Crystal & Symmetry & System & Theory & Remark & Result \\
\hline
LiBiSCl2 & Cmcm & - & r2SCAN+D3(BJ) & - & mean atomic volume 21.6 Å3/atom \\
Mg2Hg2Se3Te & Cm & - & DFT (PBE) & without LO-TO splitting & maximum zone-center phonon frequency (no LO-TO splitting) 274 cm^-1 \\
ZnTiMoO$_{6}$ (zinc titanium molybdenum oxide) & Cm, no. 8 & - & DFT-LDA & - & mean bond length between the Mo site and its 6 nearest neighbours 1.922 Å \\
RuCo$_{3}$GeSi$_{3}$ & R3, no. 146 & -1.5% (0001) biaxial strain & DFT (PBEsol) & - & a-axis length 6.256 Å; cell length c 8.029 Å; D$_{calc}$ 7.960 g/cm3; nearest-neighbor distance averaged over all atoms 2.317 Å; shortest center-to-vertex distance in the Si coordination polyhedron 2.304 Å; maximum first-shell Si–neighbour separation r$_{max}$ 2.881 Å \\
SiSn & P6$_{3}$mc, no. 186 & - & GFN1-xTB (tight binding) & - & B$_{0}$ 64 GPa \\
indium triiodide & - & nanosheet & DFT (PBE) & - & theoretical E$_{gap}$ 1.88 eV \\
tetragonal scheelite NaO$_{4}$I & - & +3% (001) biaxial strain & GW (G0W0@PBE) & - & theoretical E$_{gap}$ 4.39 eV \\
Y$_{3}$AlO$_{6}$ (yttrium aluminum oxide) & R3, no. 146 & - & DFT (PBE) & - & electron effective mass m* 0.57 m₀ \\